First-principles data

[B3LYP-D4/C-PCM] the first intermediate in the aqueous cleavage of the Al-Sb bond of Al(OH)2(H2O)-SbH2 (a cluster model of AlSb) by HF, 3 further explicit waters, etchant at 1 mol/L, a path on which the metal first binds the new group; at this point: with the bond whole and a new group other than water on the metal: r(Al–Sb_leaving) = 2.659 Å, internuclear separation R(Al–F) of the new bond = 1.711 Å, angle subtended at the central atom by the added group and the leaving group = 117 degrees
[B3LYP-D4/C-PCM] second transition state (TS2) in the mechanism by which HF cleaves the Al–Sb bond of Al(OH)2(H2O)-SbH2 (a cluster representing AlSb) in water, 3 further explicit waters, etchant at 1 mol/L, a path on which the metal first binds the new group; at this point: Al-Sb breaks: r(Al–Sb_leaving) = 3.524 Å, magnitude of the imaginary frequency ν‡ = 107 cm-1
[B3LYP-D4/C-PCM] first intermediate in the aqueous oxidation of the Al-Sb bond of Al(OH)2(H2O)-SbH2 (a cluster model of AlSb) by H2O2, 3 further explicit waters, etchant at 1 mol/L, multistep oxidation; at this point: with the bond whole and a new group other than water on the metal: r(Al–Sb_leaving) = 2.692 Å
[B3LYP-D4/C-PCM] the first intermediate in the aqueous cleavage of the Al-Sb bond of Al(OH)2(H2O)-SbH2 (a cluster model of AlSb) by HBr, 3 further explicit waters, etchant at 1 mol/L, its parts already together, a path on which the metal first binds the new group; at this point: with the bond whole and a new group other than water on the metal: r(Al–Sb_leaving) = 2.657 Å, internuclear separation R(Al–Br) of the new bond = 2.364 Å, angle subtended at the central atom by the added group and the leaving group = 118 degrees
[B3LYP-D4/C-PCM] the second transition state in the aqueous cleavage of the Al-Sb bond of Al(OH)2(H2O)-SbH2 (a cluster model of AlSb) by acid hydrolysis with H3O⁺, 3 further explicit waters, etchant at 1 mol/L, hydrolysis; at this point: H transfer: r(Al–Sb_leaving) = 4.478 Å, magnitude of the imaginary frequency ν‡ = 890 cm-1
[B3LYP-D4/C-PCM] second transition state (TS2) in the mechanism by which H3PO4 cleaves the Al–Sb bond of Al(OH)2(H2O)-SbH2 (a cluster representing AlSb) in water, 3 further explicit waters, etchant at 1 mol/L, a path on which the metal first binds the new group; at this point: Al-Sb breaks: r(Al–Sb_leaving) = 3.523 Å, magnitude of the imaginary frequency ν‡ = 84 cm-1
[B3LYP-D4/C-PCM] second transition state (TS2) in the mechanism by which HCl cleaves the Al–Sb bond of Al(OH)2(H2O)-SbH2 (a cluster representing AlSb) in water, 3 further explicit waters, etchant at 1 mol/L, its parts already together, a path on which the metal first binds the new group; at this point: Al-Sb breaks: r(Al–Sb_leaving) = 3.653 Å, magnitude of the imaginary frequency ν‡ = 84 cm-1
[B3LYP-D4/C-PCM] second transition state (TS2) in the mechanism by which HBr cleaves the Al–Sb bond of Al(OH)2(H2O)-SbH2 (a cluster representing AlSb) in water, 3 further explicit waters, etchant at 1 mol/L, its parts already together, a path on which the metal first binds the new group; at this point: Al-Sb breaks: r(Al–Sb_leaving) = 3.568 Å, magnitude of the imaginary frequency ν‡ = 120 cm-1